First-principles data

ScIn3O6 (No. 8) by LDA -> volume per atom 12.6 A^3/atom
CrSi(0 0 1) surface (No. 198), film 9.2 angstroms in thickness by LDA -> mean density of states in a window of roughly ±0.2 eV centred on EF 1.001 states/eV per atom, spin polarisation near the Fermi level 5.35 %, largest single-site spin moment (m_max) 1.242 μ_B
InN, (110) film, about 11 Å thick, with Ga for the outermost In by GGA-PBEsol -> average nearest-neighbor distance 2.035 Å, thickness d from the bottommost to the topmost atom 8.398 Å, dNN between a substituted site and the rest of the film 1.924 Å
LaMnSi(1 0 0) surface (No. 129), film 10.0 angstroms in thickness by GGA-PBEsol -> theoretical energy gap 0.00 eV
Ga6Te3Se2S, nanosheet by GGA-PBEsol (remark: doubtful) -> ionisation energy 5.57 eV
Zr5Al2C3 (No. 12), substitutional P on the C site (P_{C}) (site 2 of 2), substitution level 1/9 by GGA-PBEsol -> unit-cell edge length a 5.784 Å, b 3.339 Å, unit-cell parameter c 17.20 Å, mean dopant-site bond length (CN = 6) 2.450 Å, volumetric strain based on volume per atom 1.953 %
Na3Li3Bi2 (No. 187) by PBE+D3 (remark: doubtful: it includes the strain energy of another functional's geometry) -> enthalpy of formation -0.39 eV per atom
CdI2-type NiTe2(11-20) surface, film 9.6 angstroms in thickness by GGA-PBEsol -> average nearest-neighbor distance 2.473 Å, height difference between the highest and lowest nuclei in the film 7.715 Å, smallest interatomic separation 2.445 Å
rocksalt ThAs by GGA-PBEsol -> mean density of states in a window of roughly ±0.4 eV centred on EF 0.571 states/eV per atom
BaZrTe6 (No. 38), neutral Te-site vacancy (V_{Te}) (site 1 of 6), pure-element reservoirs, 32-atom supercell by LDA (remark: doubtful: it includes the strain energy of another functional's geometry) -> energy of formation 0.28 eV
Hf2S2SeTe (No. 6), nanosheet, 2 ML by rev-vdW-DF2 (remark: doubtful) -> work function Φ 5.16 eV
InAlS3 (No. 161) by PBE+D3 (remark: doubtful: it includes the strain energy of another functional's geometry) -> enthalpy of formation -0.94 eV per atom